Simulation summary

According to GGA-PBEsol, 211 MAX phase Nb2AlC ((11-20) in-plane biaxial strain of -2%) has a length of lattice vector a of 3.055 angstrom, a cell length c of 13.57 angstrom, a density of 6.693 g/cm³, an average nearest-neighbor distance of 2.308 angstrom, a d_min(Nb–first shell) of 2.142 angstrom and a largest Nb–ligand distance in the first coordination shell of 2.167 angstrom. As measured, unstrained Nb2AlC (P63/mmc) has a = 3.107, c = 13.888 Å (polycrystal, aluminium-poor samples) and a density of 6.5 g/cm³ (theoretical density from lattice parameters).
According to GGA-PBE, LaYO3 (space group P3m1) ((0001) in-plane biaxial strain of +1.2%) has a length of lattice vector a of 3.858 angstrom, a cell length c of 5.966 angstrom, a density of 5.956 g/cm³, an average nearest-neighbor distance of 2.335 angstrom, a d_min(Y–first shell) of 2.213 angstrom and a largest Y–ligand distance in the first coordination shell of 2.266 angstrom.
At the GGA-PBE level, WIrO4 (space group Pmmm) (under uniaxial strain of +0.5% in the [100] direction) shows a length of lattice vector a of 3.041 angstrom, a unit-cell edge length b of 6.675 angstrom, a cell length c of 6.709 angstrom, a density of 10.73 g/cm³, an average nearest-neighbor distance of 1.987 angstrom and a d_min(W–first shell) of 1.949 angstrom.
According to GGA-PBE, Mn2Ir2SnSi (space group Pmn2_1) ((001) in-plane biaxial strain of -1%) has a length of lattice vector a of 4.023 angstrom, a unit-cell edge length b of 6.096 angstrom, a cell length c of 7.659 angstrom, a density of 11.33 g/cm³, an average nearest-neighbor distance of 2.519 angstrom and a d_min(Sn–first shell) of 2.592 angstrom.
At the PBE+U level, Ca2MnOsO6 (space group I4/m) shows a length of lattice vector a of 5.508 angstrom and a cell length c of 8.074 angstrom.
At the GGA-PBEsol level, Li2CdSiSe4 (space group I-4) ((001) in-plane biaxial strain of +1.2%) shows a length of lattice vector a of 5.982 angstrom, a cell length c of 10.80 angstrom, a density of 4.042 g/cm³, an average nearest-neighbor distance of 2.402 angstrom, a d_min(Se–first shell) of 2.288 angstrom and a largest Se–ligand distance in the first coordination shell of 2.638 angstrom.
According to GGA-PBEsol, NbAl2 (space group I4/mmm) (external pressure of 3 GPa) has a length of lattice vector a of 3.069 angstrom, a cell length c of 10.05 angstrom, a density of 5.154 g/cm³, an average nearest-neighbor distance of 2.712 angstrom, a d_min(Nb–first shell) of 2.772 angstrom and a largest Nb–ligand distance in the first coordination shell of 3.300 angstrom.
According to DFT-LDA, WGeSi (space group Cm) (under uniaxial strain of +2% in the [010] direction) has a length of lattice vector a of 12.10 angstrom, a unit-cell edge length b of 4.669 angstrom, a cell length c of 4.569 angstrom, a density of 11.18 g/cm³, an average nearest-neighbor distance of 2.586 angstrom and a d_min(W–first shell) of 2.545 angstrom.
At the GGA-PBE level, α-CsCrCl3 (magnetic moments reversed on every other (0001) plane) shows a length of lattice vector a of 7.430 angstrom, a cell length c of 6.095 angstrom, a density of 3.319 g/cm³ and an average nearest-neighbor distance of 2.747 angstrom. In experiments on CsCrCl3 (hexagonal, CsNiCl3 type, P63/mmc), a = 7.249, c = 6.228 Å.
According to GGA-PBEsol, SnGe3Si2N8 (space group C2) has a length of lattice vector a of 9.555 angstrom, a unit-cell edge length b of 6.878 angstrom, a cell length c of 6.688 angstrom, a density of 5.312 g/cm³, an average nearest-neighbor distance of 1.782 angstrom and a lattice parameter β (conventional cell) of 134.1 deg.
At the GGA-PBE level, Nd2Cr3Co (space group Cmcm) shows a length of lattice vector a of 5.762 angstrom, a unit-cell edge length b of 8.444 angstrom and a cell length c of 9.204 angstrom.
According to PBE+D3(BJ), Sn4S5Se3 (space group Cm) (under uniaxial strain of -3% in the [010] direction) has a length of lattice vector a of 24.62 angstrom, a unit-cell edge length b of 3.622 angstrom, a cell length c of 6.502 angstrom, a density of 5.170 g/cm³, an average nearest-neighbor distance of 2.602 angstrom and a d_min(Sn–first shell) of 2.572 angstrom.